PET-OMat-S (machine-learned potential) run on zinc indium tin phosphide ZnIn₂SnP₄ (Amm2) finished: energy relative to the I-42m order = 22.37 meV/atom
PBEsol+D3(BJ)+U run on Cu2GaAlS4 (Ama2) (remark: doubtful: it includes the strain energy of another functional's geometry) finished: energy relative to the I-42m order = 44.04 meV/atom